Computed values

When CsPd3Bi3 (P6_3/m, no. 176) is calculated with r2SCAN+rVV10, the energy of formation is -0.29 eV/atom.

When MgTiN2 (Cm, no. 8) is calculated with r2SCAN, the energy of formation is -1.56 eV/atom.